Computed values

compound	space group	system	functional	result
Mn2CuGe	P4/mmm	neutral Cu vacancy, 32-atom cell	DFT (r2SCAN)	mean radial shift ⟨Δr⟩ of the defect's first neighbours (negative if inward) -0.017 Å; maximum displacement of a host atom from its unrelaxed position 0.102 Å
Sb6SeTe8	-	neutral Te vacancy (site 2 of 4) in a sheet, 30-atom cell	DFT (LDA)	ionization energy 5.1 eV
Pd5TiSi	P4/mmm	neutral Pd antisite on the Si site (Pd_{Si}), 28-atom supercell	DFT (r2SCAN)	mean radial shift ⟨Δr⟩ of the defect's first neighbours (negative if inward) 0.100 Å; maximum displacement of a host atom from its unrelaxed position 0.105 Å
Y12In3Al	P4/mmm	Zn substituting for In (site 2 of 2), 1 in 6	PET-OMat-S (machine-learned potential)	substitutional energy 1.0 eV